Calculated properties

GGA-PBEsol predicts that Cd substituting for Pd in La2PdAgSb4 [P-4m2] (1 in 4) has a density of states within about 0.4 eV of the Fermi level of 0.426 states/eV per atom.
AM05 gives a Cl dopant on a C site (ClC) in orthorhombic Hf₄TiC₂N₃ [Immm] (1 of 6 replaced) a density of states within about 0.4 eV of the Fermi level of 0.332 states/eV per atom.
GGA-PBEsol gives neutral H at an interstitial site (Hᵢ) in tetragonal NbRhPtZn [I4̄m2] (32 atoms/cell) a density of states within about 0.4 eV of the Fermi level of 0.493 states/eV per atom.
r2SCAN+SOC gives Ag substituting for Au (next to 2 Au and 10 Cu) in Au3Cu13 [Amm2] (1 in 6) a density of states within about 0.4 eV of the Fermi level of 0.282 states/eV per atom.
DFT-LDA predicts that a (112̄0) slab of B8 AlP (5.4 Å thick) has a density of states within about 0.4 eV of the Fermi level of 0.361 states/eV per atom.
r²SCAN predicts that a neutral N vacancy defect (VN) (site 1 of 3) in monoclinic Hf₅TiN₅ [C2/m] (33 atoms/cell) has a density of states within about 0.4 eV of the Fermi level of 0.408 states/eV per atom.
N12 predicts that a neutral La self-interstitial (Laᵢ) in trigonal Ba₃LaFe₂O₉ [P3̄m1] (30 atoms/cell) has a density of states within about 0.4 eV of the Fermi level of 0.277 states/eV per atom, a spin polarisation near the Fermi level of -55.51 %, a net spin moment of the cell of 12.99 μB and a largest spin moment on one atom of 3.556 μB.
GGA-PBEsol predicts that a Hf dopant on a Ta site (HfTa) (3-fold site) in Ta₃AlC₂ MAX phase (Hf doping level: 4.17%) has a density of states within about 0.4 eV of the Fermi level of 0.238 states/eV per atom.
r²SCAN gives neutral Ca on the Rh site (CaRh) in rhombohedral Ca₂Rh₃P [R3̄m] (24 atoms/cell) a density of states within about 0.4 eV of the Fermi level of 0.439 states/eV per atom.
GAM gives cubic BaSrUCoO₆ [F4̄3m] (remark: doubtful) a density of states within about 0.4 eV of the Fermi level of 0.605 states/eV per atom and a spin polarisation near the Fermi level of -61.17 %.
HSE predicts that tetragonal In₄Sb₃Se [I4̄2m] has a density of states within about 0.4 eV of the Fermi level of 0.259 states/eV per atom.
GGA-PBEsol gives a neutral Al vacancy defect (VAl) (next to 5 Al, 8 Fe and 1 Ta) in tetragonal TaFe₄Al₃ [P4/mmm] (32 atoms/cell) (remark: doubtful: the cells may be in different spin or electronic states, so their differences needn't come from the stated change) a density of states within about 0.4 eV of the Fermi level of 0.791 states/eV per atom, a spin polarisation near the Fermi level of 2.02 % and a net spin moment of the cell of 4.864 μB.
r²SCAN predicts that a neutral Ga vacancy defect (VGa) (9-fold site) in tetragonal CaNiGa₆ [P4/mmm] (32 atoms/cell) has a density of states within about 0.4 eV of the Fermi level of 0.293 states/eV per atom.
GGA-PBEsol predicts that Hf4SiP [P4/mcc] has a density of states within about 0.4 eV of the Fermi level of 0.399 states/eV per atom, a shear modulus (Hill average) of 107.5 GPa, a Young's modulus (Hill average) of 261.8 GPa, an elastic constant C11 of 286.8 GPa, an elastic constant C12 of 91.91 GPa and an elastic constant C13 of 91.40 GPa.
GGA-PBEsol gives neutral C on the Mo site (CMo) in rhombohedral MoSiC₂ [R3m] (28 atoms/cell) (remark: doubtful: the average over energy may be far from the value at the Fermi level itself, and can even change the other way) a density of states within about 0.4 eV of the Fermi level of 0.420 states/eV per atom.
GGA-PBEsol gives N substituting for O in CuRh2O4 [Fd-3m] (1 in 16) (remark: doubtful: the cell isn't fully relaxed) a density of states within about 0.4 eV of the Fermi level of 0.848 states/eV per atom, a net spin moment of the cell of 0.000 μB and a largest spin moment on one atom of 0.000 μB.